At the HSE06 level, Li₃Cd₂PtO₆ in C2/m, No. 12 shows a largest magnitude of the magnetisation integrated over one Pt-centred atomic sphere of 0.37 μ_B. According to HSE06, RbTl₂UCl₆ in R3, No. 146 has a largest magnitude of the magnetisation integrated over one U-centred atomic sphere of 2.72 μ_B. At the HSE06 level, C₄H₁₄Br₂N₂NiO₆ in P2₁/c, No. 14 shows a largest magnitude of the magnetisation integrated over one Ni-centred atomic sphere of 1.75 μ_B. At the HSE06 level, AgMgP2O7 in C2 shows a largest magnitude of the magnetisation integrated over one Ag-centred atomic sphere of 0.56 μ_B. At the HSE06 level, KSrCeCl₆ in P3̄1c, No. 163 shows a largest magnitude of the magnetisation integrated over one Ce-centred atomic sphere of 0.98 μ_B. At the HSE06 level, Y₆ZrS₈ in Fm3̄m, No. 225 shows a largest magnitude of the magnetisation integrated over one Zr-centred atomic sphere of 0.60 μ_B. According to HSE06, LiCr₂VO₆ in R3, No. 146 has a largest magnitude of the magnetisation integrated over one Cr-centred atomic sphere of 2.44 μ_B and a largest magnitude of the magnetisation integrated over one V-centred atomic sphere of 0.14 μ_B. At the HSE06 level, C6H2Cl4InN2S4 in Cmcm shows a largest magnitude of the magnetisation integrated over one N-centred atomic sphere of 0.20 μ_B. At the HSE06 level, hollandite-type RbCr₄O₈ shows a largest magnitude of the magnetisation integrated over one Cr-centred atomic sphere of 2.04 μ_B and a largest magnitude of the magnetisation integrated over one O-centred atomic sphere of 0.21 μ_B. According to HSE06, CsCoRhF₆ in Imma, No. 74 has a largest magnitude of the magnetisation integrated over one Co-centred atomic sphere of 2.63 μ_B. At the HSE06 level, MgCoFe₄O₈ in R3m, No. 160 shows a largest magnitude of the magnetisation integrated over one Fe-centred atomic sphere of 3.99 μ_B, a largest magnitude of the magnetisation integrated over one Co-centred atomic sphere of 2.44 μ_B and a largest magnitude of the magnetisation integrated over one O-centred atomic sphere of 0.29 μ_B. According to HSE06, Y₄Ni₃FeO₁₂ in P1̄, No. 2 has a largest magnitude of the magnetisation integrated over one Fe-centred atomic sphere of 3.79 μ_B, a largest magnitude of the magnetisation integrated over one Ni-centred atomic sphere of 1.25 μ_B and a largest magnitude of the magnetisation integrated over one O-centred atomic sphere of 0.10 μ_B.